DFT results

MoCo2B4, film, in (001) orientation,, roughly 12 Å in thickness, outermost Co sites occupied by Ru
functional: GGA-PBEsol
average DOS within approximately ±0.2 eV of the Fermi level: 0.340 states/eV per atom

3R-TaSe2 (R3m)
functional: GGA-PBEsol
average DOS within approximately ±0.2 eV of the Fermi level: 0.788 states/eV per atom
mean magnitude of the group velocity on the Fermi surface: 2.772 10⁵ m/s

VO2(R), (100) face, d_slab = 9.2 Å
functional: GGA-PBEsol
average DOS within approximately ±0.2 eV of the Fermi level: 0.407 states/eV per atom
degree of spin polarisation around EF: 97.35 %
max. atomic spin moment ms: 1.335 μB

BaSi, film, in (100) orientation,, roughly 7 Å in thickness, outermost Ba sites occupied by Sr
functional: r2SCAN+D4
average DOS within approximately ±0.2 eV of the Fermi level: 0.680 states/eV per atom

Nb2VSi6(001) (C222), d_slab = 6.5 Å
functional: r²SCAN
average DOS within approximately ±0.2 eV of the Fermi level: 0.858 states/eV per atom

VPt3(111) (Pm-3m), d_slab = 8.9 Å
functional: GGA-PBEsol
average DOS within approximately ±0.2 eV of the Fermi level: 1.169 states/eV per atom
degree of spin polarisation around EF: 58.15 %
max. atomic spin moment ms: 1.098 μB

HfNbC2 (P-6m2)
functional: GGA-PBE
average DOS within approximately ±0.2 eV of the Fermi level: 0.513 states/eV per atom
mean magnitude of the group velocity on the Fermi surface: 4.296 10⁵ m/s
G_VRH: 148.5 GPa
Hill Young's modulus EH: 374.9 GPa
c11: 471.1 GPa
c12: 139.2 GPa

Zr2CSn MAX phase(11-20) (P63/mmc), d_slab = 8.4 Å
functional: GGA-PBE
average DOS within approximately ±0.2 eV of the Fermi level: 0.488 states/eV per atom

1T-TiSe2, ultrathin sheet, 2 monolayers
functional: GGA-PBE
average DOS within approximately ±0.2 eV of the Fermi level: 0.280 states/eV per atom

Al2Ru(311) (Fm-3m), d_slab = 12.2 Å
functional: GGA-PBE
average DOS within approximately ±0.2 eV of the Fermi level: 0.489 states/eV per atom

Ca3GaAl2Sb(100) (Imm2), d_slab = 10.8 Å
functional: GGA-PBE
average DOS within approximately ±0.2 eV of the Fermi level: 0.445 states/eV per atom

Ta2Mo(001) (Fmmm), d_slab = 13.6 Å
functional: GGA-PBE
average DOS within approximately ±0.2 eV of the Fermi level: 0.984 states/eV per atom

ε-Au3In(100), d_slab = 9.4 Å
functional: vdW-DF-cx
average DOS within approximately ±0.2 eV of the Fermi level: 0.413 states/eV per atom

ordered TiSi0.5Ge0.5(100) (Pmn21), d_slab = 3.7 Å
functional: GGA-PBEsol
average DOS within approximately ±0.2 eV of the Fermi level: 0.943 states/eV per atom

NbIrSi (Pnma), (100) surface, 9.6 Å film
functional: GGA-PBEsol
average DOS within approximately ±0.2 eV of the Fermi level: 0.503 states/eV per atom

L12 TaCo3 (Pm-3m), (111) surface, 4.1 Å film
functional: MS2
average DOS within approximately ±0.2 eV of the Fermi level: 1.382 states/eV per atom

KIn4(100) (I4/mmm), d_slab = 4.9 Å
functional: DFT-LDA
remark: doubtful
average DOS within approximately ±0.2 eV of the Fermi level: 0.482 states/eV per atom

Li2AgIn(110) (F-43m), d_slab = 11.5 Å
functional: GGA-PBEsol
average DOS within approximately ±0.2 eV of the Fermi level: 0.410 states/eV per atom

AuAgSn2 (P-3m1)
functional: GGA-PBE
average DOS within approximately ±0.2 eV of the Fermi level: 0.342 states/eV per atom
mean magnitude of the group velocity on the Fermi surface: 10.93 10⁵ m/s

Ta2NbGe6(001) (C222), d_slab = 6.8 Å
functional: r²SCAN
average DOS within approximately ±0.2 eV of the Fermi level: 0.905 states/eV per atom

Zr2Ir (I4/mcm), (101) surface, 8.5 Å film
functional: GGA-PBEsol
average DOS within approximately ±0.2 eV of the Fermi level: 1.078 states/eV per atom

LiAg (P63/mmc), (10-10) surface, 10.2 Å film
functional: revPBE
average DOS within approximately ±0.2 eV of the Fermi level: 0.359 states/eV per atom

VN (F-43m)
functional: r2SCAN+rVV10
average DOS within approximately ±0.2 eV of the Fermi level: 0.915 states/eV per atom
mean magnitude of the group velocity on the Fermi surface: 2.566 10⁵ m/s

WAl5(10-10) (P6322), d_slab = 4.2 Å
functional: r²SCAN
average DOS within approximately ±0.2 eV of the Fermi level: 0.656 states/eV per atom

B82-Zr2Al (P63/mmc)
functional: GGA-PBE
average DOS within approximately ±0.2 eV of the Fermi level: 0.905 states/eV per atom

TiTaSi2(100) (Immm), d_slab = 3.6 Å
functional: WC
remark: doubtful
average DOS within approximately ±0.2 eV of the Fermi level: 0.976 states/eV per atom

Si2CGe(11-20) (P3m1), d_slab = 5.3 Å
functional: optB86b-vdW
average DOS within approximately ±0.2 eV of the Fermi level: 0.532 states/eV per atom

In, (001) film, about 13 Å thick, with Al for the outermost In
functional: GGA-PBEsol
remark: doubtful
average DOS within approximately ±0.2 eV of the Fermi level: 0.470 states/eV per atom

ZrTaS4 (P2/m), ultrathin sheet, 2 monolayers
functional: GGA-PBE
average DOS within approximately ±0.2 eV of the Fermi level: 0.355 states/eV per atom

IrPd3 (P21/m)
functional: GGA-PBEsol
average DOS within approximately ±0.2 eV of the Fermi level: 1.562 states/eV per atom

TiCrN2 (P4/mmm)
functional: GGA-PBE
average DOS within approximately ±0.2 eV of the Fermi level: 0.311 states/eV per atom
mean magnitude of the group velocity on the Fermi surface: 5.822 10⁵ m/s
degree of spin polarisation around EF: -18.73 %
max. atomic spin moment ms: 2.533 μB

ordered Hf0.5Ti0.5Si2 (F222)
functional: GGA-PBEsol
average DOS within approximately ±0.2 eV of the Fermi level: 0.340 states/eV per atom